| Compound | Symmetry | System | Functional | Polycrystalline transverse sound velocity [km s⁻¹] | Θ$_D$ (elastic) [K] | lab value |
|---|---|---|---|---|---|---|
| ordered Cs$_{0.75}$Rb$_{0.25}$I | Pm$\bar{3}$m, cubic | - | PET-OMAD-S (machine-learned potential) | 1.024 | 90.28 | - |
| ordered HfSi$_{0.75}$Ge$_{0.25}$S | I$\bar{4}$2m, tetragonal | - | DFT-PBEsol | 3.438 | 446.6 | - |
| ordered Zn$_{0.5}$Cd$_{0.5}$Se | P$\bar{4}$m2, tetragonal | - | PET-OMAD-S (machine-learned potential) | 1.956 | 223.0 | - |
| ScGaN2 | R-3m | +1% biaxial strain in the (0001) plane | DFT-PBEsol | 4.116 | 626.3 | - |
| LaSn$_2$Pb | P4/mmm, tetragonal | - | PET-OMAD-S (machine-learned potential) | 1.309 | 145.4 | - |
| LaPdPb$_2$ | P4/mmm, tetragonal | - | DFT-PBEsol | 1.557 | 177.7 | - |
| ordered PbTe$_{0.25}$Se$_{0.75}$ | Pm$\bar{3}$m, cubic | - | PET-OMAD-S (machine-learned potential) | 1.597 | 171.2 | - |
| CuAu-ordered In$_{0.5}$Ga$_{0.5}$Sb | - | - | PET-OMAD-S (machine-learned potential) | 2.006 | 210.5 | - |
| NaAg$_3$Cl$_4$ | Pm$\bar{3}$m, cubic | - | PET-OMAD-S (machine-learned potential) | 1.478 | 181.9 | - |
| wurtzite AlP | P63mc | - | DFT-PBEsol | 4.329 | 525.2 | AlP (F-43m): Debye temperature = 687 K (300 K) |
| Ta$_2$NbB$_6$ | R$\bar{3}$m, rhombohedral | - | DFT-PBE | 4.456 | 699.8 | - |
| AlGa2P2As | I-4m2 | - | DFT-PBEsol | 3.441 | 412.1 | - |
| ordered Hf$_{0.5}$Zr$_{0.5}$Ni$_2$Si$_2$ | Cmmm, orthorhombic | - | PET-OMAD-S (machine-learned potential) | 2.913 | 410.2 | - |
| Zn2SSe | P3m1 | -0.5% biaxial strain in the (0001) plane | DFT-PBEsol | 2.507 | 305.0 | - |
| Be$_2$AlRh$_3$ | P$\bar{3}$m1, trigonal | - | PET-OMAD-S (machine-learned potential) | 3.391 | 500.1 | - |
| CuAgAl2S4 | I-4 | - | PET-OMAD-S (machine-learned potential) | 2.541 | 317.4 | - |
| ZnO | F-43m | +0.75% biaxial strain in the (001) plane | DFT-PBEsol | 2.617 | 386.0 | unstrained ZnO (P63mc): transverse speed of sound = 2.73 km/s (303 K); unstrained ZnO (wurtzite, P63mc): Debye temperature = 416 K (calorimetric, low-temperature limit) |
| NaInO$_2$ | R$\bar{3}$m, rhombohedral | under uniaxial strain of -1.5% in the [0001] direction | DFT-PBEsol | 3.271 | 468.7 | - |
| B2 YAu | Pm$\bar{3}$m, cubic | - | DFT-PBEsol | 1.833 | 217.5 | - |
| BAlP$_2$ | P$\bar{4}$m2, tetragonal | - | DFT-PBEsol | 5.315 | 700.3 | - |
| BaAlGeH | P3m1, trigonal | under uniaxial strain of -0.8% in the [0001] direction | DFT-PBEsol | 2.907 | 348.2 | - |
| In2PN | P-4m2 | - | DFT-PBEsol | 2.487 | 305.8 | - |
| ordered Rb$_{0.5}$K$_{0.5}$MgF$_3$ | Fm$\bar{3}$m, cubic | - | DFT-PBEsol | 3.590 | 503.8 | - |
| Li4IBr3 | Pm-3m | - | DFT (LDA) | 2.228 | 269.4 | - |